| compound | case | method | remark | log10(k_rev/s⁻¹) at 300 °C, per site at unit coverages |
|---|---|---|---|---|
| HCHO* dissociation to HCO* + H* on CH2CHCHCH2/Ru(0001) with 2.0 CH2CHCHCH2 species/nm² | simulation cell of 1.02 nm² in the surface plane | harmonic transition-state theory on r2SCAN+rVV10//rev-vdW-DF2 | the same calculation in rev-vdW-DF2 missed its lab check on clean surfaces' barriers; an adsorbed state may be short-lived | 8.8 |
| SiH4(ads) → SiH3(ads) + H(ads) on Me-amd-precovered (1.9 nm⁻²) Ni/Si-terminated NiSi(111) | 1.54 nm² cell, Me-amd: N,N'-dimethylacetamidinate | harmonic transition-state theory on RPBE//rev-vdW-DF2 | the layer rearranges into a higher form than its reference, and a lower one may exist; the search may have missed a lower arrangement of the layer | -4.1 |